First-principles data

Compound; Space group; System; Method; Result; experiment
Co2BeGa; Fm-3m, No. 225; -; GGA-PBEsol; "mean carrier speed at the Fermi energy 4.134 10⁵ m/s; orientationally averaged unscreened plasma frequency 5.368 eV; ρ0λ averaged over transport directions 9.468 10⁻¹⁶ Ω m²"; -
pyrite palladium diselenide; -; under an applied pressure of 3 GPa; GGA-PBEsol; "lattice constant a 6.091 Å; density 7.771 g/cm3; average nearest-neighbor distance ⟨dNN⟩ 2.499 Å"; PdSe2 (distorted pyrite-type orthorhombic, Pbca) at ambient pressure: density = 6.77 g/cm³